Calculated properties

| Crystal | Space group | Case | Functional | Remark | Transition level above valence band (+2/+1) [eV] |
|---|---|---|---|---|---|
| CaF2 | Fm-3m | O on F's site | PBE0 | the host may rearrange around O_F(+2); the host may rearrange around O_F(+1) | 1.25 |